Computed values

When the neutral point defect V_Mo (site 1 of 2) in a sheet of MoReS4 (36 atoms per supercell) is calculated with r²SCAN+SOC (remark: doubtful: a missing or small moment may come from starting with too little spin, or none), the calculated occupied-unoccupied gap is 0.000 eV.